Calculated properties

Crystal  System  Functional  Remark  Polar displacement at the film centre normalised to bulk, projected on the bulk polarisation direction [%]  in-plane polar displacement of cations relative to anions at the film centre (magnitude) [Å]  Polar displacement of cations relative to anions at the film center, toward the positive surface [Å]
isolated slab with 5 metal-atom layers built from bulk ferroelectric Pca21 ZrO2 in the (111) orientation  bulk P along [001], NH3 surface density of 1 per 46 Å² on each of the two faces  r²SCAN+rVV10  not checked against measurements  73  0.211  0.067
isolated slab with 2 metal-atom layers built from bulk ferroelectric Pca21 Hf0.5Zr0.5O2 in the (111) orientation  polarization along the c axis, alternating Hf/Zr layers, OH⁻ added to the positive side and H⁺ to the negative side, 1 of each per 45 Å² surface cell  r²SCAN+rVV10  not checked against measurements  104  0.239  0.186